First-principles data

ZrO₂ in the tetragonal P42/nmc phase with 12.5% indium and 12.5% niobium substitution on the cation sublattice (no applied stress, one SQS realization with cell contents Zr₂₄In₄Nb₄O₆₄) was studied in HSE06 (remark: not checked against measurements; the tetragonal cell is distorted, and is tetragonal only on average), where its short lattice constant of the pseudocubic cell equals 5.071 Å, its intermediate axis length of the pseudocubic unit cell equals 5.085 Å and its pseudocubic long-axis length equals 5.300 Å.

Within r2SCAN, ZrO₂:(Y,Ta) in the polar Pca2₁ phase, on 6.25% and 6.25% of cation sites respectively (in-plane lattice fixed to the polar phase's (001) plane at -2% biaxial strain, most stable orientation of this phase, one Zr₂₈Y₂Ta₂O₆₄ special quasirandom structure) (remark: not checked against measurements) is found to have a short lattice constant of the pseudocubic cell of 4.978 Å, an intermediate axis length of the pseudocubic unit cell of 5.184 Å and a pseudocubic long-axis length of 5.309 Å.

antipolar orthorhombic (Pbca) HfO2 with Ce on 6.25% of the cation sites, with the dopants filling adjacent cation planes in turn, normal to the polar phase's c axis (no applied stress or strain, modeled with a Hf₃₀Ce₂O₆₄ cell) was studied in LDA, where its short lattice constant of the pseudocubic cell equals 4.982 Å, its intermediate axis length of the pseudocubic unit cell equals 5.026 Å and its pseudocubic long-axis length equals 5.195 Å.

O-deficient, Ba-doped monoclinic Hf₀.₅Zr₀.₅O₂ (P21/c), 3.12% of cation sites holding Ba and 1.56% of O sites empty for charge neutrality (in-plane lattice fixed to the polar phase's (111) plane at +1% biaxial strain, most stable orientation of this phase, one Zr₁₆Hf₁₅BaO₆₃ special quasirandom structure) was studied in r2SCAN+rVV10 (remark: not checked against measurements), where its short lattice constant of the pseudocubic cell equals 4.946 Å, its intermediate axis length of the pseudocubic unit cell equals 5.110 Å and its pseudocubic long-axis length equals 5.309 Å.

O-deficient, Sr-doped monoclinic HfO₂ (P21/c), 6.25% of cation sites holding Sr and 3.12% of O sites empty for charge neutrality (in-plane lattice fixed to the polar phase's (001) plane at -2% biaxial strain, most stable orientation of this phase, one Hf₃₀Sr₂O₆₂ special quasirandom structure) was studied in r2SCAN+rVV10 (remark: not checked against measurements), where its short lattice constant of the pseudocubic cell equals 4.921 Å, its intermediate axis length of the pseudocubic unit cell equals 5.153 Å and its pseudocubic long-axis length equals 5.374 Å.

Within r2SCAN, non-polar orthorhombic (Pbcn) HfO2 with Ba on 3.12% of the cation sites and compensating vacancies on 1.56% of the O sites (clamped to the polar phase's (111) plane at +3% biaxial strain, in its own lowest orientation, one quasi-random Hf31BaO63 cell) (remark: not checked against measurements) is found to have a short lattice constant of the pseudocubic cell of 5.044 Å, an intermediate axis length of the pseudocubic unit cell of 5.217 Å and a pseudocubic long-axis length of 5.582 Å.

P21/c monoclinic ZrO₂ with 3.12% Al and 3.12% Gd cation-site substitution and 1.56% compensating O-site vacancies (no applied stress, one SQS realization with cell contents Zr₃₀AlGdO₆₃) was studied in r2SCAN (remark: not checked against measurements), where its short lattice constant of the pseudocubic cell equals 5.164 Å, its intermediate axis length of the pseudocubic unit cell equals 5.224 Å and its pseudocubic long-axis length equals 5.313 Å.

Within HSE06, ZrO₂ in the tetragonal P42/nmc phase with 3.12% lutetium and 3.12% niobium substitution on the cation sublattice (no applied stress, one SQS realization with cell contents Zr₃₀LuNbO₆₄) (remark: not checked against measurements) is found to have a short lattice constant of the pseudocubic cell of 5.076 Å, an intermediate axis length of the pseudocubic unit cell of 5.080 Å and a pseudocubic long-axis length of 5.206 Å.